DFT results

Calculations on the (10-11) surface of AlB2-type ScB2 in P6/mmm (12.8 Å film) with vdW-DF3-opt2 yield a WF of 4.01 eV. As measured, ScB2 (P6/mmm) has a work function of 2.9 eV (Richardson constant 4.6, thermionic emission).
With HSE06, we obtain for a (11-20)-oriented surface of Sn4CuCo in R-3m, rhombohedral (film 8.8 angstroms in thickness) a WF of 4.32 eV.